compound	case	functional	remark	net growth per cycle of silicon at a deposition temperature of 100 °C [atoms/nm²]	net growth per cycle of titanium at a deposition temperature of 100 °C [atoms/nm²]	net growth per cycle of silicon at a deposition temperature of 200 °C [atoms/nm²]	net growth per cycle of titanium at a deposition temperature of 200 °C [atoms/nm²]
TiCl4/SiH4 thermal ALD process for TiSi2 on Si-terminated TiSi2(111) (C54 phase)	doses: 10 Pa for 2 s then 100 Pa for 10 s, with 5 s purges	a mean-field microkinetic model on rev-vdW-DF2 (worse than guessing on published processes)	this model missed its lab check; some by-products' volatility is assumed; saturation is unsure, as dense layers rebuild the surface; no growth of TiSi2; that may be false, as this functional puts deposition too far uphill	0.00	0.00	0.012	0.0059